formula; space group; theory; result
orthorhombic CdCa3O4; Cmmm, #65; DFT (r2SCAN); "shear elastic modulus 71 GPa; Young's modulus (Y) 179 GPa"
monoclinic TlSbO2; C2/c, #15; r2SCAN+rVV10; "ρ 7.47 g/cm^3; crystal binding energy relative to isolated atoms 3.93 eV per atom"